Calculated properties

the reaction Ru(CH2CHCHCH2)(PhEt)* → Ru(CH2CHCHCH2)* + PhEt* on Ru(0001) precovered with 10.1 H per nm² (1.59 nm² cell, PhEt: ethylbenzene) was studied in rev-vdW-DF2 (remark: the barrier may be far too high, as the path may not begin at the reactant's lowest pose; the search may have missed a lower arrangement of the layer), where its d(Ru–C) at the transition state for the bond being cleaved equals 2.46 Å, its magnitude of the imaginary vibrational wavenumber at the saddle point, slab kept rigid equals 168 cm^-1, its net Bader charge of the adsorbate at the transition state equals -0.19 e and its ΔZPE‡ (forward) equals -0.04 eV.